{"compound": "crystal of ZnTe grown at anion share 1 and a temperature of 520 °C, with lithium doping of 10^16.9 per cm³", "method": "VASP (PBEsol)", "log10 of the holes per cm³": 18.13, "acceptor level [eV]": 0.0447, "supersaturation [eV]": -0.749}
{"compound": "CuInSe2:Zn ([Zn] = 10^20.7 cm⁻³, growth temperature 850 °C, anion share 1, Cu share 1)", "method": "VASP (PBEsol with hybrid band edges)", "log10 of the holes per cm³": 17.56, "acceptor level [eV]": 0.0386, "supersaturation [eV]": -0.273}
{"compound": "crystal of SnSe grown at anion share 1 and a temperature of 500 °C, with thallium doping of 10^20.2 per cm³", "method": "VASP (PBEsol with hybrid band edges)", "log10 of the holes per cm³": 20.20, "log10 of the compensating charge per cm³": 16.78, "log10 of the solubility per cm³": 20.43, "supersaturation [eV]": -0.105}
{"compound": "zinc-doped GaSb with a dopant concentration of 10^20.1 cm⁻³, annealed at 400 °C after growth at 700 °C, an anion share of 0.8 and a hydrogen partial pressure of 10^−1 bar", "method": "VASP (PBEsol)", "log10 of the holes per cm³": 20.10, "acceptor level [eV]": 0.0105, "log10 of the solubility per cm³": 20.76, "supersaturation [eV]": -0.492}
{"compound": "zinc-doped GaAs with a dopant concentration of 10^16.4 cm⁻³, annealed at 350 °C after growth at 550 °C, an anion share of 0.8 and a hydrogen partial pressure of 10^−3.5 bar", "method": "VASP (PBEsol with hybrid band edges)", "log10 of the holes per cm³": 16.39, "log10 of the compensating charge per cm³": 13.71, "supersaturation [eV]": -1.06}
{"compound": "CuAlS2:Li ([Li] = 10^18 cm⁻³, growth temperature 450 °C, anion share 1, Cu share 0.75)", "method": "VASP (PBEsol with hybrid band edges)", "log10 of the holes per cm³": 15.14, "log10 of the compensating charge per cm³": 16.28, "supersaturation [eV]": -0.763}
{"compound": "diamond (C) containing 10^18.5 B atoms/cm³, synthesized in 10^−1 bar of hydrogen at 1700 °C and subsequently heat-treated at 600 °C", "method": "VASP (PBEsol)", "remark": "hydrogen from H2 or its compound with the anion, whichever gives it the lower chemical potential", "log10 of the holes per cm³": 17.19, "supersaturation [eV]": -1.46}
{"compound": "BAs, doped with 10^19 cm⁻³ Be, grown at 900 °C with anion share 0.2", "method": "VASP (PBEsol)", "log10 of the holes per cm³": 19.00, "acceptor level [eV]": 0.0454, "supersaturation [eV]": -0.384}
{"compound": "niobium-doped WS2 with a dopant concentration of 10^20.52 cm⁻³, annealed at 1050 °C after growth at 1075 °C, an anion share of 0.8 and a hydrogen partial pressure of 10^−1 bar", "method": "VASP (PBEsol with hybrid band edges)", "remark": "hydrogen from H2 or its compound with the anion, whichever gives it the lower chemical potential", "log10 of the holes per cm³": 20.52, "acceptor level [eV]": 0.186, "log10 of the solubility per cm³": 20.48, "supersaturation [eV]": 0.0250}
{"compound": "4H polytype of SiC containing 10^16.1 B dopant atoms/cm³ after growth at 1600 °C with anion share 1", "method": "VASP (PBEsol)", "log10 of the holes per cm³": 16.00, "acceptor level [eV]": 0.160, "log10 of the solubility per cm³": 19.30, "supersaturation [eV]": -1.35}
{"compound": "Si, doped with 10^19.23 cm⁻³ Ga, grown at 1200 °C", "method": "VASP (PBEsol with hybrid band edges)", "log10 of the holes per cm³": 19.23, "acceptor level [eV]": 0.0431, "log10 of the solubility per cm³": 20.04, "supersaturation [eV]": -0.400}
{"compound": "Ge, doped with 10^20.55 cm⁻³ Ga, grown at 900 °C", "method": "VASP (PBEsol)", "log10 of the holes per cm³": 20.55}
{"compound": "crystal of GaAs grown at anion share 0 and a temperature of 1000 °C, with beryllium doping of 10^18.85 per cm³", "method": "Our DFT code (r²SCAN)", "log10 of the holes per cm³": 18.85, "log10 of the solubility per cm³": 20.04, "supersaturation [eV]": -0.589}
{"compound": "CuScO2:Zn ([Zn] = 10^20.4 cm⁻³, growth temperature 1100 °C, anion share 0.8, Cu share 1)", "method": "VASP (PBEsol with hybrid band edges)", "log10 of the holes per cm³": 17.54, "log10 of the compensating charge per cm³": 20.27, "log10 of the solubility per cm³": 20.04, "supersaturation [eV]": 0.112}
{"compound": "solid solution of 20% Ge in Si grown at 700 °C and containing 10^19.15 Ga dopant atoms per cm³", "method": "HSE with exchange set by host (25% Si, 33% Ge)", "log10 of the holes per cm³": 19.15, "acceptor level [eV]": 0.0430, "supersaturation [eV]": -0.0819}
{"compound": "solid solution of 50% Si in Ge grown at 650 °C and containing 10^20 Ga dopant atoms per cm³", "method": "Our DFT code (r²SCAN)", "log10 of the holes per cm³": 20.00, "log10 of the solubility per cm³": 20.42, "supersaturation [eV]": -0.194}
{"compound": "ZnTe with 45% MgTe, doped with 10^18 cm⁻³ Li, grown at 500 °C with anion share 1", "method": "VASP (PBEsol with hybrid band edges)", "log10 of the holes per cm³": 15.00, "log10 of the compensating charge per cm³": 17.64, "supersaturation [eV]": -0.215}
{"compound": "crystal of CuI grown at anion share 0.6 and a temperature of 350 °C, with sulfur doping of 10^15 per cm³", "method": "HSE (33% exact exchange) defect energies with mass action", "log10 of the holes per cm³": 19.44, "log10 of the compensating charge per cm³": 14.41, "log10 of the solubility per cm³": 19.17, "supersaturation [eV]": -0.521}
{"compound": "annealed B-doped Si (B content 10^20.31 cm⁻³, growth temperature 500 °C, hydrogen pressure during growth 10^0 bar, annealing temperature 500 °C)", "method": "Our DFT code (r²SCAN)", "log10 of the holes per cm³": 20.30, "supersaturation [eV]": 0.628}
{"compound": "cubic BN doped with beryllium to a concentration of 10^19.25 cm⁻³ and grown at 1700 °C and anion share 1", "method": "Our DFT code (r²SCAN)", "log10 of the holes per cm³": 18.63, "supersaturation [eV]": -0.433}
{"compound": "50% ZnTe-alloyed ZnSe:Li (N_Li = 10^16 cm⁻³, T_growth = 800 °C, anion share = 0.5)", "method": "VASP (PBEsol with hybrid band edges)", "log10 of the holes per cm³": 15.92, "log10 of the compensating charge per cm³": 15.12, "log10 of the solubility per cm³": 20.52, "supersaturation [eV]": -0.911}
{"compound": "crystal of GaAs grown at anion share 0.6 and a temperature of 400 °C, with magnesium doping of 10^19.62 per cm³", "method": "VASP (PBEsol with hybrid band edges)", "log10 of the holes per cm³": 17.75, "log10 of the compensating charge per cm³": 19.14, "supersaturation [eV]": 0.440}
{"compound": "20% MoS2-alloyed WS2:Ta (N_Ta = 10^20.55 cm⁻³, T_growth = 1100 °C, anion share = 0.7)", "method": "Our DFT code (r²SCAN)", "log10 of the holes per cm³": 20.55, "supersaturation [eV]": -0.210}
{"compound": "ZnTe, doped with 10^16.75 cm⁻³ As, grown at 500 °C with anion share 0.1", "method": "VASP (PBEsol with hybrid band edges)", "log10 of the holes per cm³": 16.72, "acceptor level [eV]": 0.0495, "log10 of the compensating charge per cm³": 13.23, "supersaturation [eV]": -0.474}
{"compound": "solid solution of 18% Ge in Si grown at 800 °C and containing 10^19.35 Ga dopant atoms per cm³", "method": "HSE (25% exact exchange in Si, 33% in Ge) defect energies with mass action", "log10 of the holes per cm³": 19.35, "log10 of the solubility per cm³": 19.58, "supersaturation [eV]": -0.100}
{"compound": "crystal of GaSe grown at anion share 1 and a temperature of 750 °C, with cadmium doping of 10^17.4 per cm³", "method": "HSE06 defect energies in mass action", "log10 of the holes per cm³": 16.03, "log10 of the compensating charge per cm³": 14.55, "log10 of the solubility per cm³": 16.74, "supersaturation [eV]": 0.248}
{"compound": "Si with 5% Ge, doped with 10^18.5 cm⁻³ B, grown at 900 °C", "method": "VASP (PBEsol with hybrid band edges)", "log10 of the holes per cm³": 18.50, "log10 of the solubility per cm³": 19.35, "supersaturation [eV]": -0.319}
{"compound": "20% SnS-alloyed SnSe:Na (N_Na = 10^19.5 cm⁻³, T_growth = 700 °C, anion share = 0.85)", "method": "VASP (PBEsol with hybrid band edges)", "log10 of the holes per cm³": 19.73, "acceptor level [eV]": 0.00159, "log10 of the compensating charge per cm³": 15.66, "supersaturation [eV]": -0.359}
{"compound": "CdTe, doped with 10^17 cm⁻³ P, grown at 700 °C with anion share 0.1 and 10^0 bar of hydrogen", "method": "VASP (PBEsol)", "log10 of the holes per cm³": 16.96, "log10 of the compensating charge per cm³": 15.34, "log10 of the solubility per cm³": 19.23, "supersaturation [eV]": -0.565}
{"compound": "WSe2 grown in a hydrogen ambient (10^−2.5 bar, 1100 °C, anion share 0.7) with Nb at a doping level of 10^20.3 cm⁻³", "method": "Our DFT code (r²SCAN)", "log10 of the holes per cm³": 20.30, "acceptor level [eV]": 0.0823, "log10 of the compensating charge per cm³": 14.75, "supersaturation [eV]": -0.506}
{"compound": "Ge with 6% Si, doped with 10^18 cm⁻³ Cd and 10^19.8 cm⁻³ Sb, grown at 900 °C", "method": "VASP (PBEsol with hybrid band edges)", "log10 of the holes per cm³": 6.239, "log10 of the compensating charge per cm³": 19.8, "supersaturation [eV]": 0.220}
{"compound": "solid solution of 8 mol% ZnS in ZnSe, Na-doped at a level of 10^17 cm⁻³, grown under hydrogen (10^−1 bar, 775 °C, anion share 1) and thermally annealed at 500 °C", "method": "Our DFT code (r²SCAN)", "remark": "hydrogen from H2 or its compound with the anion, whichever gives it the lower chemical potential", "log10 of the holes per cm³": 17.32, "supersaturation [eV]": -0.271}